Calculated properties

With PBEsol, we obtain for La3SnN2 in I4/mmm (on the lattice of La3SnO2) a theoretical band gap of 0.00 eV.

Calculations on orthorhombic Ba₃O₄Pb in Cmmm with revM11 yield a theoretical direct gap Eg,dir of 8.091 eV.